Q: What does DFT (PBE) give for the (10-11) surface of ilmenite-type NaNbO3 (space group R-3) (13.4 Å film)?
A: The E_vac − E_VBM is 6.50 eV.

Q: What does revTPSS give for a sheet of Ga2TeSe (space group P63mc) (1 layer) (remark: doubtful)?
A: The E_vac − E_VBM is 5.16 eV.

Task: estimate the WC result for a sheet of MoSeTe (space group No. 160) (4 layers) (remark: doubtful).
Answer: E_vac − E_VBM 3.50 eV

Q: What does DFT (PBEsol) give for the InGaN2 (010) surface (space group No. 26) (17.5 Å film)?
A: The E_vac − E_VBM is 5.17 eV.